{"formula": "CdHgZnSe3", "sg": "C2221", "xc": "PET-OMat-S (machine-learned potential)", "mean atomic volume [A^3/atom]": 28.0}